r²SCAN+rVV10//rev-vdW-DF2 predicts that cleavage of bromine from surface-bound SiH2Br, with SiH2 and Br both staying adsorbed, on tetragonal MoSi2(112) terminated by silicon (remark: the same calculation in rev-vdW-DF2 missed its lab check) has a forward barrier Ea,fwd, referenced to the adsorbed reactant of 0.53 eV.

rev-vdW-DF2 gives *CH3CHC → *CH2CHC + *H on the Al/Sc-terminated Al3Sc(111) facet (remark: this method missed its lab check) a forward barrier Ea,fwd, referenced to the adsorbed reactant of 0.71 eV.